DFT results

* monoclinic ZrO2 [P21/c], Ga on Zr's site next to a vacancy of O, charge +2, spin 1/2, on the O site with 3 Zr at a mean 2.09 Å, about C1 symmetry, nucleus: Zr with 7 O at 2.04 to 2.28 Å, 4.7 Å from the atom with the most spin: DD-PBE0 on HSE06 geometries (remark: the isotropic part is numerically unsure by about 3 MHz; the isotropic part lacks core polarization) ⁹¹Zr isotropic hyperfine coupling constant -3.10 MHz